DFT results

At the LDA level, fluorine on the oxygen site (site 5 of 5) in Y₂GeSiO₇ (Cm, monoclinic) (1 out of 21) shows a total spin magnetic moment of the cell of 1 μ_B and a largest on-site spin moment of 0.521 μ_B.

At the LDA level, a neutral Al vacancy (site 2 of 2) in InAl2As3 (P3m1) (24-atom cell) (remark: doubtful: the moment doesn't fit the electron count, so bands are partly filled on this k-mesh) shows a total spin magnetic moment of the cell of 0.658 μ_B and a largest on-site spin moment of 0.038 μ_B.

According to PBEsol, Se substituting for Cl in Rb2MoAgCl6 (Fm-3m) (1 in 18) has a total spin magnetic moment of the cell of 8 μ_B and a largest on-site spin moment of 2.374 μ_B.

According to AM05, a neutral Nb vacancy in RbNbSe3 (Pm) (30-atom cell) (remark: doubtful) has a total spin magnetic moment of the cell of 0.445 μ_B and a largest on-site spin moment of 0.067 μ_B.

At the HSEsol level, arsenic on the selenium site in Mg₂Zn₂S₃Se (P3m1, trigonal) (1 out of 4) (remark: doubtful: the k-mesh, or the interpolation on it, may be too coarse) shows a total spin magnetic moment of the cell of 0.000 μ_B and a largest on-site spin moment of 0.000 μ_B.

According to r²SCAN, a neutral titanium vacancy defect (site 2 of 2) in HfZrTi₂O₈ (P2, monoclinic) (calculated in a cell of 24 atoms) has a total spin magnetic moment of the cell of 4 μ_B and a largest on-site spin moment of 0.585 μ_B.

At the PBE level, Bi substituting for Sn in rhombohedral K2Sn2O3 (R-3m) (1 in 8) (remark: doubtful) shows a total spin magnetic moment of the cell of 0.951 μ_B.

According to PBE, a neutral rubidium vacancy defect in ordered Rb₀.₅K₀.₅H (R3̄m, rhombohedral) (calculated in a cell of 28 atoms) has a total spin magnetic moment of the cell of 1 μ_B and a largest on-site spin moment of 0.029 μ_B.